initially bare monoclinic HfO2(-111), then modified (O replaced by 2 Cl: 3.1 per nm²), recoil ejection of Hf from the surface, kick along the outward normal to the Hf atom, which has 5 Hf-O and 1 Hf-Cl bonds to the surface and lies 2.63 Å below the highest atom, 1.31 nm² cell at 0 K, one trajectory after a recoil of 22.56 eV, the departing fragment being the kicked atoms with any ligands that hung on them, less any that have broken away | r2SCAN molecular dynamics (remark: may be off, as the trajectory didn't conserve energy well) | perpendicular kinetic energy of the ejecting fragment, t = 109.86 fs: 3.48 eV | perpendicular kinetic energy of the ejecting fragment, t = 137.34 fs: 1.91 eV | perpendicular kinetic energy of the ejecting fragment, t = 183.61 fs: 0.84 eV | perpendicular kinetic energy of the ejecting fragment, t = 259.21 fs: 0.37 eV | perpendicular kinetic energy of the ejecting fragment, t = 321.28 fs: 0.50 eV | perpendicular kinetic energy of the ejecting fragment, t = 391.73 fs: 0.66 eV